The recoil ejection of SiF(OH) from the surface of rearranged form of amorphous SiO2 with free OH, then modified (added HF: 0.7 per nm²) (kick along the outward normal to the group SiF(OH) as a whole, which has 2 Si-O bonds to the surface and whose Si lies 1.39 Å below the highest atom, 1.45 nm² cell at 0 K) was studied in r2SCAN meta-GGA (remark: a learned potential made the glass), where its mean length of its Si-O bonds to the surface before the kick equals 1.62 angstrom, its Si-O bond distance internal to the group, pre-kick equals 1.60 angstrom, its Si-F bond distance internal to the group, pre-kick equals 1.58 angstrom, its O-H bond distance internal to the group, pre-kick equals 0.97 angstrom, its net Bader (AIM) charge on the group in the pre-recoil state equals 1.61 e and its pre-kick Bader charge of the kicked Si equals 3.24 e.